DFT results

[PBEsol] Al6Sb5As (Pm), +3% uniaxial strain along [100]: d_max from Al to its first coordination shell = 2.742 Å, mean transverse strain ε_trans = -0.759 %
[r2SCAN] AlCu (P-1), -2% uniaxial strain along [001]: d_max from Al to its first coordination shell = 3.064 Å, mean transverse strain ε_trans = 0.570 %
[PBEsol] ordered Ga1.5Al0.5O3 (Cm), +1% uniaxial strain along [010]: d_max from Al to its first coordination shell = 2.034 Å, mean transverse strain ε_trans = -0.253 %
[PBE] In3Ga2AlN6 (Cm), at 8 GPa: d_max from Al to its first coordination shell = 1.971 Å, (V − V0)/V0 = -4.847 %
[PBEsol] ordered In0.5Ga0.25Al0.25N (Cm), +0.75% uniaxial strain along [100]: d_max from Al to its first coordination shell = 1.978 Å, mean transverse strain ε_trans = -0.185 %
[r2SCAN] Sc3AlN4 (P21/m), -1.2% biaxial strain in the (001) plane: d_max from Al to its first coordination shell = 2.170 Å, out-of-plane strain ε⊥ for the (001) orientation = 0.466 %
[r2SCAN] YScAlInN4 (Cm), +1.2% uniaxial strain along [001]: d_max from Al to its first coordination shell = 2.148 Å, mean transverse strain ε_trans = -0.261 %
[PBE] In2AlN3 (Cmc21), +2% biaxial strain in the (001) plane: d_max from Al to its first coordination shell = 2.002 Å, out-of-plane strain ε⊥ for the (001) orientation = -1.358 %